First-principles data

With ωB97X-D3(BJ), we obtain for the gas-phase ligand exchange via proton transfer TaF5 + HN(CH3)2 → Ta(N(CH3)2)F4 + HF a first reactant's reacting Ta–F bond length of 1.85 Å, a Mayer bond index for the Ta-F bond that reacts in the first reactant of 1.07, a net charge on the Ta atom in reactant 1 by Hirshfeld partitioning of 1.04 e, a r(H-N) for the reacting bond of reactant 2 of 1.01 Å and a H–N Mayer bond order in the second reactant (reacting bond) of 0.98. Calculations on the transition state for the protolysis reaction TaF5 + (CH3)2NNH2 → Ta(CH3N(CH3)NH)F4 + HF in the gas phase (singlet path) with ωB97X-D3(BJ) yield a length of the breaking Ta–F bond of 2.23 Å, a Mayer bond order of the scissile tantalum–fluorine bond of 0.41, a length of the breaking H–N bond of 1.33 Å, a Mayer bond order of the scissile hydrogen–nitrogen bond of 0.35, a distance between the Ta and N atoms of the bond being made of 2.15 Å and a MBO(Ta···N) for the bond being formed of 1.14. Calculations on gaseous TaF2Cl3 with PBE0-D3(BJ) yield a Ta-F bond length (central atom to ligand) of 1.872 Å, a Ta-Cl bond length (central atom to ligand) of 2.264 Å, an IAO atomic charge at the Ta center of 1.66 e and a Bader charge of the central Ta atom of 2.85 e.